Calculated properties

| crystal | space group | case | theory | remark | result |
|---|---|---|---|---|---|
| bare (100)-oriented germanium surface with asymmetric dimers in a primitive (2×2) pattern | - | surface Ge atom (bonded to 3 Ge, and to O of the adsorbate; 0.7 Å below the adsorbate-free surface's top heavy atom) beside intact adsorbed H2O, adsorbate coverage of 0.78 per nm² | HSE06 ΔSCF on r2SCAN+rVV10 geometries | a 3p hole stands in for the 3d one | core-level Ge 3d5/2 binding energy (from the vacuum level of the adsorbate-free surface, calibrated to one measured line) 34.38 eV; core-level Ge 3d5/2 binding-energy shift (relative to the substrate's own line) 0.56 eV |
| cleavage of Co(CH2CHCH2)(CO)3* into Co(CH2CHCH)(CO)3* + H* on a CoSi2(111) slab terminated by Si and pre-covered by 5.4 CH3 per nm² | - | slab area 1.49 × 10⁻¹⁴ cm² per cell | harmonic transition-state theory on rev-vdW-DF2 | this method missed its lab check on clean surfaces' barriers; the surface itself rearranges; any barrier to entering the layer is left out; may be too fast, as any rise to the separated fragments isn't counted | log10 of the reaction probability per collision from the gas (300 °C, if the layer doesn't block it) -3.2 |
| the reactant complex of the gas-phase oxidative addition RhCl(PF3) + SiHCl3 → RhH(SiCl3)Cl(PF3) | - | triplet | r2SCAN-D4//ωB97X-D3(BJ) | not checked against measurements | enthalpy at 298 K relative to the separated reactants -51.0 kJ/mol |
| polar Pca2₁ HfO2 with cation-site fractions of 6.25% Si and 6.25% Sn | - | zero stress, single Hf28Si2Sn2O64 SQS cell, homogeneous polarization switching with polar and spacer layers interchanged | r2SCAN+rVV10 | the polar phase is strongly distorted | mean travel of the anions relative to the cations 0.352 Å; effective charge of an anion over its travel -1.90 e |
| the gas-phase ion-pair formation e⁻ + HfI(NMe2)2 → HfI(NMe2)⁻ + NMe2⁺ (rearranged) + e⁻ | - | - | B2GP-PLYP-D3(BJ)//ωB97X-D3(BJ) | not checked against measurements | thermochemical threshold energy at 0 K 8.99 eV |
| amorphous In-Ga-O with In:Ga = 1:2 | - | O atom (neighbours Ga at 1.86 Å (which has 4 O), Ga at 1.90 Å (5 O), In at 2.07 Å (5 O); 3.8 Å from the defect) at an O vacancy (charge 0; the missing O was bonded to 1 In and 2 Ga; nearest metals Ga at 1.7 Å, In at 1.8 Å, Ga at 2.4 Å, Ga at 3.4 Å and Ga at 3.4 Å) | HSE06 on r2SCAN geometries | such values missed their lab check; a learned potential made the glass; it may ionize in a larger cell | quadrupole coupling C_Q of ¹⁷O 5.37 MHz; field-gradient asymmetry η 0.09 |
| GaAlSb2 | No. 115 | Y_Ga, chemically ordered alloy | r2SCAN+rVV10 | - | Bader charge of the Y atom (defect charge 0) 1.71 e |
| MFM capacitor at 0 V (ferroelectric: Pca21 Hf0.5Zr0.5O2 (111), both electrodes: Pt (111)) | - | 6 cation planes thick, ordered alloy, fcc Pt strained to fit the film, abrupt single-domain model, polarization counted from cubic fluorite, with 1/2 N added for each outermost cation at its top interface, polarized away from the top interface | LDA on r2SCAN+rVV10 geometries | not checked against measurements; an electrode reconstructed | out-of-plane electric field in the film (negative if it opposes the polarization) -2.7 MV/cm |
| NbSi2 | No. 180 | vacancy-mediated manganese diffusion, at a Nb lattice site with a paired Nb vacancy, rich limits bounded by the pure elements or by spontaneously forming vacancies, no competing compounds included | optB86b-vdW on r2SCAN geometries | the same calculation in r2SCAN missed its lab check; an upper bound; a lower path may be missing; diffusion in real samples may be far faster | activation energy of diffusion with equilibrium vacancies (Nb-rich) 8.08 eV; activation energy of diffusion with equilibrium vacancies (Si-rich) 6.48 eV |
| first transition state in the aqueous oxidation of the Si-Ge bond of SiF3-Ge(SiH3)3 (a cluster model of SiGe) by peracetic acid | - | 3 further explicit waters, etchant at 1 mol/L, multistep oxidation; at this point: Si-O forms and H transfer | B3LYP-D4/C-PCM | - | Si-Ge distance (bond to the leaving group) 2.378 Å; magnitude of the imaginary frequency 379 cm-1; Si-O distance (forming bond) 2.114 Å; angle between the forming bond and the bond to the leaving group 89 degrees |
| amorphous In-Ga-Zn oxide (In:Ga:Zn = 5:1:6) | - | Zn atom (bonded to 5 O; 3.87 Å from the defect) at interstitial H (charge +1; as a hydroxyl; nearest metals Zn at 2.2 Å, In at 2.5 Å, Zn at 2.5 Å, In at 2.5 Å and In at 2.6 Å) | DFT (r2SCAN) | such values missed their lab check; a learned potential made the glass; the sign means little, as η is near 1 | quadrupole coupling C_Q of ⁶⁷Zn -19.7 MHz; field-gradient asymmetry η 0.92 |
| the aqueous cleavage of the Si-N bond of Si(OH)3-N(CH3)SiH3 (a cluster model of SiCN) by water | - | 3 further explicit waters, in pure water, an alternative to the lowest path found, associative path | ωB97M-V/SMD//B3LYP-D4 | this method missed its lab check; ωB97M-V's Si-N barriers are far below those from measured etch rates | Gibbs energy barrier at 25 °C (largest rise from the reactants or any minimum reached first) 86.2 kJ/mol |